DFT results

amorphous InGaZnO4 (cooled at 270 K/ps), Ga atom (with a share of the trapped electrons; neighbours O at 1.87, 1.89 and 1.96 Å; nearest metal In at 2.71 Å; 1.67 Å from the defect) at an O vacancy (charge 0; the missing O was bonded to 1 In and 2 Ga; nearest metals Ga at 1.7 Å, In at 2.0 Å, Ga at 2.1 Å, Ga at 3.0 Å and Zn at 3.3 Å) by LAK ΔSCF on r2SCAN geometries (remark: not checked against measurements; a learned potential made the glass) → Ga 2p BE shift vs. mean Ga BE of the defect-free film -0.81 eV
amorphous In-Ga-Zn oxide (In:Ga:Zn = 1:1:4), Ga atom (with a share of the trapped electrons; neighbours O at 1.88, 1.92 and 2.00 Å; nearest metal In at 2.82 Å; 1.39 Å from the defect) at an O vacancy (charge 0; the missing O was bonded to 1 In, 1 Ga and 1 Zn; nearest metals Ga at 1.4 Å, In at 1.8 Å, Zn at 2.5 Å, In at 3.5 Å and In at 3.5 Å) by r2SCAN ΔSCF (remark: not checked against measurements; a learned potential made the glass) → Ga 2p BE shift vs. mean Ga BE of the defect-free film -0.36 eV
Si (silicon), defect pair of a substitutional Ga atom and a F interstitial, charge 0, atom: Ga with 1 F at 1.99 Å and 3 Si at 2.35 to 2.36 Å, part of the defect by PBEsol ΔSCF on r2SCAN geometries (remark: such values missed their lab check, which had only other elements; one k-point can split like atoms by about 0.3 eV) → ΔEB(Ga 2p) relative to Ga_Si (q = -1) 0.93 eV
In-Ga-Zn oxide (amorphous, 1:4:1 metal atomic ratio), Ga atom (neighbours O at 1.80, 1.82, 1.83 and 1.94 Å; nearest metal Ga at 3.13 Å; 2.49 Å from the defect) at interstitial H (charge +1; as a hydroxyl; nearest metals Ga at 2.5 Å, Zn at 2.5 Å, In at 3.0 Å, Ga at 3.4 Å and In at 3.4 Å) by LAK ΔSCF on r2SCAN geometries (remark: not checked against measurements; a learned potential made the glass; without the cell's charged background, about 0.2 eV higher per unit of positive charge) → Ga 2p BE shift vs. mean Ga BE of the defect-free film -0.11 eV
a-GaZnO (Ga:Zn = 5:1), Ga atom (with a share of the trapped electrons; neighbours O at 1.92, 2.07 and 2.16 Å; H at 1.70 Å; nearest metal Ga at 2.54 Å; 1.17 Å from the defect) at an O vacancy holding one H (charge -1; as H on metal; the missing O was bonded to 2 Ga and 1 Zn; nearest metals Ga at 1.2 Å, Ga at 1.8 Å, Zn at 2.5 Å, Ga at 3.3 Å and Ga at 3.3 Å) by LAK ΔSCF on r2SCAN geometries (remark: not checked against measurements; a learned potential made the glass; metals trap two of the electrons, and in HSE06 such forms are almost never as stable as charge +1; without the cell's charged background, about 0.2 eV higher per unit of positive charge) → Ga 2p BE shift vs. mean Ga BE of the defect-free film -0.59 eV
beta-gallium(III) oxide, defect pair of a C atom occupying an O lattice site and a H interstitial, charge -1, on the O site with 3 Ga at 1.84 to 1.94 Å, atom: Ga with 1 C at 1.94 Å and 5 O at 1.97 to 2.19 Å, 1.9 Å from the defect by PBEsol ΔSCF on r2SCAN geometries (remark: such values missed their lab check, which had only other elements) → Ga 2p XPS chemical shift vs. the equivalent site in the defect-free crystal -0.96 eV, Ga 2p core-level shift with respect to the site-averaged pristine bulk value -1.02 eV
In-Ga-Zn oxide (amorphous, 1:3:2 metal atomic ratio), Ga atom (neighbours O at 1.81, 1.82 and 1.84 Å; H at 1.69 Å; nearest metal Ga at 2.99 Å; 1.69 Å from the defect) at an O vacancy holding one H (charge +1; as H on metal; the missing O was bonded to 3 Ga; nearest metals Ga at 1.7 Å, Ga at 1.9 Å, Ga at 2.0 Å, Zn at 3.5 Å and Zn at 3.5 Å) by LAK ΔSCF on r2SCAN geometries (remark: not checked against measurements; a learned potential made the glass; without the cell's charged background, about 0.2 eV higher per unit of positive charge) → Ga 2p BE shift vs. mean Ga BE of the defect-free film 0.21 eV
GaAs (gallium arsenide), arsenic–gallium divacancy, charge -2, atom: Ga with 4 As at 2.41 to 2.48 Å, 3.9 Å from the defect by r2SCAN ΔSCF (remark: such values missed their lab check, which had only other elements; one k-point can split like atoms by about 0.3 eV) → Ga 2p XPS chemical shift relative to the defect-free host -0.71 eV, initial-state contribution to the Ga 2p core-level shift relative to the perfect crystal -0.69 eV, final-state contribution to the Ga 2p core-level shift relative to the perfect crystal -0.02 eV
amorphous In-Ga-Zn oxide (In:Ga:Zn = 4:1:1), Ga atom (neighbours O at 1.89, 1.96, 1.96 and 1.99 Å; H at 1.62 Å; nearest metal In at 3.21 Å; 1.62 Å from the defect) at an O vacancy holding two H (charge 0; as two H on metals; the missing O was bonded to 3 In and 1 Ga; nearest metals In at 2.2 Å, In at 2.2 Å, In at 2.2 Å, Ga at 2.3 Å and In at 3.1 Å) by LAK ΔSCF on r2SCAN geometries (remark: not checked against measurements; a learned potential made the glass) → Ga 2p BE shift vs. mean Ga BE of the defect-free film -0.29 eV
pseudomorphic Al0.25Ga0.75N on GaN(0001), Ga atom (bonded to 4 N at 1.95 to 1.97 Å; 3.4 Å from the defect's centre; 6.1 Å into the Al0.25Ga0.75N from the interface at the N face (000-1) of GaN) at interstitial H (charge +1; 4.9 Å into the Al0.25Ga0.75N from the interface at the N face (000-1) of GaN) in a stack by PBEsol ΔSCF on HSE06 geometries (remark: atoms' shifts narrowly missed their lab check; one small model of the interface; the alloy is an ordered stand-in) → Ga 2p CLS vs. the same atom with the defect absent 0.33 eV, contribution of initial-state effects to the gallium 2p XPS shift compared with the same atom without the defect 0.33 eV, final-state component of the Ga 2p CLS vs. the same atom in the defect-free cell 0.00 eV
wurtzite GaN (P63mc), Au on Ga's site, charge -2, atom: Ga with 4 N at 1.87 to 1.98 Å, 3.2 Å from the defect by r2SCAN ΔSCF (remark: such values missed their lab check, which had only other elements) → Ga 2p XPS chemical shift relative to the defect-free host -0.97 eV, initial-state contribution to the Ga 2p core-level shift relative to the perfect crystal -0.95 eV, final-state contribution to the Ga 2p core-level shift relative to the perfect crystal -0.02 eV
a-HfO2-coated a-In3GaZn2O8, Ga atom (bonded to 4 O at 1.81 to 1.87 Å; 1.0 Å into the amorphous In3GaZn2O8 from the interface) in a stack by PBEsol ΔSCF on HSE06 geometries (remark: atoms' shifts narrowly missed their lab check; one small model of the interface) → Ga 2p BE shift (reference: mean peak position inside the amorphous In3GaZn2O8 film) 0.00 eV, Ga 2p binding energy shift without final-state screening, measured from the average line inside the amorphous In3GaZn2O8 0.02 eV, final-state term of ΔEB(Ga 2p) relative to the mean line inside the a-In3GaZn2O8 -0.02 eV
In-Ga-Zn oxide (amorphous, 1:3:6 metal atomic ratio), Ga atom (with a share of the trapped electrons; neighbours O at 1.85, 1.94 and 1.97 Å; nearest metal Ga at 2.58 Å; 1.32 Å from the defect) at an O vacancy (charge 0; the missing O was bonded to 2 Ga and 1 Zn; nearest metals Ga at 1.3 Å, Ga at 1.3 Å, Zn at 3.0 Å, Zn at 3.0 Å and Zn at 3.5 Å) by r2SCAN ΔSCF (remark: not checked against measurements; a learned potential made the glass; includes a lasting rearrangement of the glass) → Ga 2p BE shift vs. mean Ga BE of the defect-free film -0.44 eV
amorphous Ga-Zn oxide (Ga:Zn = 2:1), Ga atom (with a share of the trapped electrons; neighbours O at 1.89, 1.95, 2.00 and 2.02 Å; nearest metal Ga at 2.57 Å; 1.74 Å from the defect) at an O vacancy (charge 0; the missing O was bonded to 3 Ga; nearest metals Ga at 1.6 Å, Ga at 1.7 Å, Ga at 2.4 Å, Ga at 2.8 Å and Zn at 3.1 Å) by r2SCAN ΔSCF (remark: not checked against measurements; a learned potential made the glass; includes a lasting rearrangement of the glass) → Ga 2p BE shift vs. mean Ga BE of the defect-free film -1.16 eV
amorphous In-Ga-Zn oxide (In:Ga:Zn = 2:1:2), Ga atom (neighbours O at 1.89, 1.90, 1.93 and 1.96 Å; H at 1.74 Å; nearest metal Zn at 2.78 Å; 1.74 Å from the defect) at interstitial H (charge -1; as H on metal; nearest metals Ga at 1.7 Å, Ga at 1.8 Å, In at 2.7 Å, Zn at 3.0 Å and Ga at 3.3 Å) by r2SCAN ΔSCF (remark: not checked against measurements; a learned potential made the glass; usually not the lowest form at this charge; without the cell's charged background, about 0.2 eV higher per unit of positive charge) → Ga 2p BE shift vs. mean Ga BE of the defect-free film -0.08 eV
amorphous Ga-Zn oxide (Ga:Zn = 1:1), Ga atom (neighbours O at 1.77, 1.84 and 1.88 Å; H at 1.65 Å; nearest metal Zn at 2.66 Å; 1.65 Å from the defect) at an O vacancy holding two H (charge 0; as two H on metals; the missing O was bonded to 2 Ga and 2 Zn; nearest metals Ga at 1.9 Å, Zn at 2.3 Å, Zn at 2.7 Å, Zn at 3.0 Å and Ga at 3.0 Å) by r2SCAN ΔSCF (remark: not checked against measurements; a learned potential made the glass) → Ga 2p BE shift vs. mean Ga BE of the defect-free film -0.47 eV
amorphous In-Ga-Zn oxide (In:Ga:Zn = 1:1:2), nearest metal to an H on metal at interstitial H (charge -1) by r2SCAN ΔSCF (remark: not checked against measurements; a learned potential made the glass; without the cell's charged background, about 0.2 eV higher per unit of positive charge; some sites include a lasting rearrangement of the glass; most sites probably have a lower form) → average Ga 2p binding energy shift for 5 sites occupied by Ga, with respect to the Ga average in the defect-free film -0.10 eV, Ga 2p BE shift vs. the defect-free film's Ga mean (lowest of 5 Ga sites) -0.34 eV, maximum ΔEB(Ga 2p) over 5 Ga-occupied sites, referenced to the mean for Ga in the defect-free film 0.22 eV, average Zn 2p binding energy shift for 14 sites occupied by Zn, with respect to the Zn average in the defect-free film 0.06 eV, Zn 2p BE shift vs. the defect-free film's Zn mean (lowest of 14 Zn sites) -0.24 eV, maximum ΔEB(Zn 2p) over 14 Zn-occupied sites, referenced to the mean for Zn in the defect-free film 0.71 eV
In-Ga-Zn oxide (amorphous, 2:1:1 metal atomic ratio), Ga atom (with a share of the trapped electrons; neighbours O at 1.84, 1.98 and 2.01 Å; nearest metal Zn at 2.45 Å; 1.68 Å from the defect) at an O vacancy (charge 0; the missing O was bonded to 1 In, 1 Ga and 1 Zn; nearest metals Zn at 1.5 Å, Ga at 1.7 Å, In at 2.1 Å, Ga at 2.9 Å and Zn at 3.5 Å) by r2SCAN ΔSCF (remark: not checked against measurements; a learned potential made the glass) → Ga 2p BE shift vs. mean Ga BE of the defect-free film -0.19 eV
In-Ga-Zn oxide (amorphous, 1:2:1 metal atomic ratio), Ga atom (neighbours O at 1.84, 1.85 and 1.92 Å; H at 1.58 Å; nearest metal Zn at 3.00 Å; 1.58 Å from the defect) at interstitial H (charge -1; as H on metal; nearest metals Ga at 1.6 Å, Zn at 2.1 Å, Ga at 2.7 Å, Ga at 3.1 Å and Ga at 3.2 Å) by r2SCAN ΔSCF (remark: not checked against measurements; a learned potential made the glass; usually not the lowest form at this charge; includes a lasting rearrangement of the glass; without the cell's charged background, about 0.2 eV higher per unit of positive charge) → Ga 2p BE shift vs. mean Ga BE of the defect-free film -0.61 eV
a-InGaO (In:Ga = 1:2), Ga atom (neighbours O at 1.86, 1.86, 1.87 and 1.98 Å; H at 1.81 Å; nearest metal In at 2.97 Å; 1.81 Å from the defect) at interstitial H (charge -1; as H on metal; nearest metals Ga at 1.8 Å, In at 1.9 Å, In at 2.7 Å, Ga at 2.9 Å and Ga at 3.4 Å) by HSE06 ΔSCF on r2SCAN geometries (remark: not checked against measurements; a learned potential made the glass; usually not the lowest form at this charge; without the cell's charged background, about 0.2 eV higher per unit of positive charge) → Ga 2p BE shift vs. mean Ga BE of the defect-free film -0.61 eV
amorphous SiO2 on β-Ga2O3(001), Ga atom (bonded to 4 O at 1.82 to 1.89 Å; 4.6 Å into the β-Ga2O3 from the interface) in a stack by r2SCAN ΔSCF on HSE06 geometries (remark: atoms' shifts narrowly missed their lab check; one small model of the interface) → Ga 2p photoemission peak shift on the binding-energy scale, measured from the mean position inside the β-Ga2O3 0.26 eV
amorphous In-Ga oxide (In:Ga = 1:1), Ga atom (neighbours O at 1.82, 1.83 and 1.90 Å; H at 1.62 Å; nearest metal Ga at 3.15 Å; 1.62 Å from the defect) at an O vacancy holding one H (charge +1; as H on metal; the missing O was bonded to 1 In and 2 Ga; nearest metals Ga at 1.7 Å, In at 2.2 Å, Ga at 2.8 Å, In at 3.4 Å and Ga at 3.6 Å) by HSE06 ΔSCF on r2SCAN geometries (remark: not checked against measurements; a learned potential made the glass; includes a lasting rearrangement of the glass; without the cell's charged background, about 0.2 eV higher per unit of positive charge) → Ga 2p BE shift vs. mean Ga BE of the defect-free film 0.15 eV